{"formula": "aluminum", "sg": "Fm3̄m", "case": "randomly placed S atoms on Al sites, concentration of 5.8 per 100 host sites", "xc": "GGA-PBEsol", "remark": "many defects may have changed form on relaxing", "typical dNN(S–S) [Å]": 3.28, "typical separation of S from its nearest Al neighbour [Å]": 2.36, "typical dNN(Al–Al) [Å]": 2.78}